{"compound": "bare monoclinic HfO2(-111)", "system": "ordered monolayer of the thiol C8H18S (R-SH → RS* + H*, R = octyl, H* on a surface anion), 4.58 molecules per nm², 2 per cell", "method": "rev-vdW-DF2", "remark": "this kind of calculation missed its lab check; protons moved, so the layer isn't quite the equation's product", "monolayer height, measured from the uncoated surface's highest atom to the molecules' highest atom with H omitted [Å]": 9.3}
{"compound": "gaseous Mo(allyl)2", "system": "name: bis(allyl)molybdenum", "method": "binary-encounter-Bethe (BEB) theory on Hartree-Fock orbitals with an ωB97M-V threshold", "remark": "not checked against measurements; Hartree-Fock's electronic state may differ from DFT's; a ground state's spin is unsure", "rate coefficient for ionization by electron impact (Maxwell–Boltzmann distribution, k_BT_e = 2 eV) [m³/s]": 1.3e-15, "rate coefficient for ionization by electron impact (Maxwell–Boltzmann distribution, k_BT_e = 3 eV) [m³/s]": 7.5e-15, "rate coefficient for ionization by electron impact (Maxwell–Boltzmann distribution, k_BT_e = 5 eV) [m³/s]": 3.8e-14, "rate coefficient for ionization by electron impact (Maxwell–Boltzmann distribution, k_BT_e = 10 eV) [m³/s]": 1.6e-13}
{"compound": "hcp Ru Σ13 (31-40)[0001] symmetric tilt grain boundary containing Ti", "system": "solute coverage of one atom per 0.83 nm²", "method": "DFT (PBEsol)", "remark": "the same calculation in r2SCAN missed its lab check", "solute segregation energy to the lowest-energy site from a substitutional site in bulk Ru (negative if bound) [eV]": -0.87}
{"compound": "gaseous HfCl2(NH2)2", "system": "name: diamidodichlorohafnium", "method": "binary-encounter-Bethe (BEB) theory on Hartree-Fock orbitals with an ωB97M-V threshold", "remark": "not checked against measurements; Hartree-Fock's electronic state may differ from DFT's", "peak electron-impact TICS [Å²]": 14.9, "electron energy at the ionization cross section maximum [eV]": 74}
{"compound": "antipolar orthorhombic (Pbca) HfO2 with Al on 12.5% of the cation sites and compensating vacancies on 3.12% of the O sites, with the dopants filling adjacent cation planes in turn, normal to the polar phase's b axis", "system": "relaxed lattice, Hf28Al4O62 simulation cell", "method": "DFT-LDA", "remark": "not checked against measurements", "calculated energy band gap (counting any defect levels) [eV]": 3.91}
{"compound": "clean Si(001)-(2×1) terraces separated by rebonded SB steps", "system": "reaction GeH2(g) → GeH2* (addition to dangling bonds; the Ge atom bridges the two sites) at two neighbouring rebonded atoms at a step's foot (bare Si and bare Si), 4.73 nm² surface cell", "method": "HSE06-D3(BJ)//r2SCAN+rVV10", "remark": "not checked against measurements; a structure isn't fully relaxed; the steps were kept buckled, though a level form with spins is lower in some methods", "reaction energy relative to the separated reactants [eV]": -3.43}
{"compound": "Ir cluster with 4 atoms on Ir(111)", "system": "without surface reaction", "method": "RPBE", "remark": "the same calculation in r2SCAN+rVV10 missed its lab check; a larger cell may hold a lower, longer shape", "energy of the heaped or upright form less the flat-lying form [eV]": 0.17}
{"compound": "phosphorus–antimony neutral-atom pair in isolation", "system": "collision: head-on, energy: CM frame, electronic state: lowest found", "method": "scalar-relativistic PBE0", "remark": "not checked against measurements", "distance of closest approach at 1 eV [Å]": 1.758, "distance of closest approach at 3 eV [Å]": 1.695, "distance of closest approach at 10 eV [Å]": 1.555, "distance of closest approach at 30 eV [Å]": 1.346, "distance of closest approach at 100 eV [Å]": 1.054, "distance of closest approach at 300 eV [Å]": 0.806}
{"compound": "Re2C", "space_group": "P63/mmc", "system": "DFT-r2SCAN optimised crystal structure", "method": "r2SCAN + SOC + Boltzmann transport with a constant relaxation time", "remark": "the same calculation in r2SCAN missed its lab check on Hall coefficients for a constant mean free path; so anisotropic that a polycrystal's value can lie far from the mean", "ordinary Hall coefficient R_0 at 295 K in a weak field parallel to a (negative for electron-like carriers) [×10⁻¹⁰ m³/C]": 0.779, "normal Hall coefficient at 295 K in a weak magnetic field parallel to c (negative for n-type conduction) [×10⁻¹⁰ m³/C]": -2.38, "ordinary Hall coefficient R_0 in the weak-field limit at 295 K, averaged over directions (negative for electron-like carriers) [×10⁻¹⁰ m³/C]": -0.272}
{"compound": "the aqueous cleavage of the Si-O bond of Si(NH2)(OH)2-OSiH3 (a cluster model of silicon oxynitride) by HF2⁻", "system": "3 further explicit waters, etchant at 1 mol/L, associative path", "method": "ωB97M-V/SMD//B3LYP-D4", "remark": "this method missed its lab check; probably overstates the barrier, as another protonated group would leave first", "ΔG‡(25 °C, largest rise from reactants or any earlier minimum) [kJ mol⁻¹]": 60.0, "log10 of the reaction rate per bond in 1/s from the Eyring equation at 25 °C with 1 M etchant": 2.3}
{"compound": "Cl_i in a-InGaZnO4 (quench rate 3 K/ps)", "system": "E_F = E_CBM, with respect to ½Cl2, site geometry at charge -1: chloride ion, d(Cl–Zn) = 2.33 Å, d(Cl–Ga) = 2.35 Å", "method": "HSE06 (relaxed in HSE06)", "remark": "a learned potential made the glass; not checked against measurements; one site in one model", "defect formation energy, q = -1 [eV]": -0.34}
{"compound": "clean TiN(100)", "system": "surface Ti atom (bonded to 5 N, and to O of the adsorbate; 0.1 Å below the adsorbate-free surface's top heavy atom) beside intact adsorbed acetic acid, surface coverage 0.86 nm⁻²", "method": "PBEsol ΔSCF on r2SCAN+rVV10 geometries", "remark": "its lab check passed, but had no case like this; its calibration, in a metal, may not carry over", "Ti 2p3/2 XPS peak position on a Fermi-referenced binding-energy scale calibrated with one measured line [eV]": 454.91}